Simulation summary

1. an O vacancy with added Cl near the interface of amorphous Al2O3 on amorphous InGaZnO4, 6.4 Å into the amorphous InGaZnO4 from interface 1: HISS (remark: one site in one model; the defect moves or rebonds away from this site; a lower structure may be missing; includes a wider rearrangement of the stack; not checked against measurements) passivation reaction energy (negative if exothermic) exchanging atoms with Cl2 molecules (Fermi level at mid-gap of amorphous InGaZnO4) 0.04 eV, passivation reaction energy (negative if exothermic) from HCl, releasing 1/2 H2 (Fermi level at mid-gap of amorphous InGaZnO4) 1.06 eV